SrZnO$_{2}$ (strontium zinc oxide) in Pnma, #62, (001) face | r²SCAN+rVV10 | semilocal ionisation energy: 5.69 eV | semilocal electron affinity: 2.92 eV
MgHgSi$_{2}$As$_{4}$ in I$\bar{4}$, #82 | HSEsol | calculated band gap: 1.57 eV
La3TiO in Pm-3m | GGA-PBEsol | density: 6.51 g/cm³ | energy above competing phases: 180 meV/atom | states at Fermi level: 0.98 per eV per atom
Rh$_{2}$CdGa in P4/mmm, #123, (102) face | r²SCAN | work function: 4.62 eV
Hf$_{7}$N in R$\bar{3}$, #148 | r²SCAN | net moment: 0.00 μB per atom
RbPbPS$_{4}$ in P2$_{1}$2$_{1}$2$_{1}$, #19 | derived from HSE06, and from the study of self-trapping (r²SCAN, with the carrier's self-interaction removed), with any spin-orbit correction | calculated band gap, with any spin-orbit shift, less the depth of the self-trapped hole's level: 1.66 eV
LaSn$_{2}$ in Cmmm, #65, (010) face | r²SCAN+rVV10 | work function: 3.24 eV
Ti$_{2}$W$_{2}$C$_{3}$ in R$\bar{3}$m, #166 | r²SCAN | density: 10.71 g/cm³ | energy above competing phases: 15 meV/atom | cohesive energy: 7.50 eV/atom | states at Fermi level: 0.37 per eV per atom
ScGe (scandium monogermanide) in Cmcm, #63, (101) face | GGA-PBEsol | work function: 4.12 eV
CuNbO$_{3}$ in C2/m, #12 | GGA-PBEsol | net moment: 0.00 μB per atom
Ga(CH$_{2}$N$_{2}$)(CH$_{4}$N$_{2}$)(CH$_{5}$PO$_{3}$N$_{2}$)$_{2}$(PO$_{3}$)(OH)$_{2}$·H$_{2}$O in P1, #1 | HSE06+D3 | volume: 9.3 Å³ per atom
La$_{3}$BiS$_{6}$ in P2$_{1}$/m, #11 | the study of doping limits (r²SCAN, against HSE06's band edges) | p-type doping limit above the valence-band top: 0.68 eV | n-type doping limit below the conduction-band bottom: 0.106 eV
Cu9Al27SbAs17Se18 in Pmm2 | r²SCANh | energy of formation: -0.71 eV per atom
Sr8HfTi7O24 in I4mm | r²SCAN+U | density: 5.43 g/cm³ | energy above competing phases: 10 meV/atom
CuTiO3 in P-1 | r²SCAN+U | net moment: 0.00 μB per atom
Th6Mn23-type Y$_{6}$Fe$_{23}$, (311) face | r²SCAN | surface energy: 1.88 J/m²
CaCrF6 in R-3 | r²SCAN+U (remark: the magnetic order is undecided) | largest atomic moment: 1.63 μB | magnetisation: 0.20 T | lead of parallel spins over the best other order: 0.0 meV per magnetic atom
Zn$_{7}$ReO$_{8}$(O$_{2}$)$_{4}$ in P1, #1 | r²SCAN (remark: the magnetic order is undecided) | largest atomic moment: 0.58 μB | magnetisation: 0.04 T
BeSiAsP in I2$_{1}$2$_{1}$2$_{1}$, #24 | HSE | energy of formation: -0.37 eV per atom
Ti$_{4}$VO$_{8}$ in P1, #1, (10$\bar{1}$) face | r²SCAN+U | adsorption energy of CO on a metal or metalloid ion: -1.29 eV
Ni$_{2}$HfSb in P6$_{3}$/mmc, #194, (10$\bar{1}$1) face, no spin | r²SCAN+rVV10 | surface energy: 2.06 J/m²
CaRhCu in Pnma, #62, (101) face | RPBE (remark: relaxed again to a volume 9% larger than its try's) | adsorption energy of O by RPBE: -0.27 eV | adsorption energy of CO by RPBE: -2.25 eV | adsorption energy of O less that of CO by RPBE: 1.99 eV
KAsSe$_{2}$ in Cc, #9, (10$\bar{1}$) face | r²SCAN | surface energy: 0.23 J/m²
Zr$_{5}$TaSi$_{4}$ in P4/mbm, #127 | r²SCAN | net moment: 0.00 μB per atom
Sc$_{2}$CdO in R$\bar{3}$m, #166 | r²SCAN | energy of the cheapest swap of two unlike atoms: 1.81 eV
1T-hafnium diselenide in P$\bar{3}$m1, #164 | optB88-vdW | energy of formation: -1.37 eV per atom
Hf$_{5}$FeSb$_{2}$ in I4/mcm, #140 | r²SCAN | volume: 20.5 Å³ per atom
Ga7BN8 in Cm, Fe on Ga's site | the study of a defect (r²SCAN, against HSE06's band edges) | defect's formation energy in mid-gap, under the growth that favours it: 1.36 eV
V$_{64}$GeSi$_{31}$C$_{32}$ in P$\bar{6}$m2, #187 | r²SCAN | energy of formation: -0.58 eV per atom
UNiSi in Pnma | r²SCAN | volume: 15.7 Å³ per atom
LaPt$_{2}$Al$_{2}$ in Cmme, #67, no spin | r²SCAN | density: 9.94 g/cm³ | cohesive energy: 5.69 eV/atom | states at Fermi level: 0.482 per eV per atom
GaTi$_{3}$N$_{2}$ in P6$_{3}$/mmc, #194, single iridium impurity atom | r²SCAN | heat of solution of Ir: -0.54 eV | heat of solution of Ir at saturation: 0.80 eV | change of volume by one atom of Ir: -0.7 Å³